DFT results

Calculations on a neutral V_{Zn} center in AgMnZn (No. 129) (24-atom supercell, referenced to the pure elements) with PET-OMat-S (machine-learned potential) yield a defect formation enthalpy ΔH_f of 1.34 eV.
With HISS, we obtain for the (100) surface of YNbSi (I4/mmm) (7.9 Å film) a calculated band gap of 0.00 eV.
Calculations on Bi₁₀La₆NbTi (No. 162) with DFT (r2SCAN) yield an electronic density of states near the Fermi level (within about 0.4 eV) of 0.504 states/eV per atom and a ΔE_mix vs. P63/mcm La₃TiBi₅ and P63/mcm La₃NbBi₅ of -2.078 meV atom⁻¹.
Calculations on a neutral V_{Sb} center (site 4 of 5) in In₇P₂Sb₅ (No. 1) (28-atom supercell, referenced to the pure elements) with vdW-DF3-opt1 (remark: doubtful: it includes the strain energy of another functional's geometry) yield a defect formation enthalpy ΔH_f of 2.01 eV.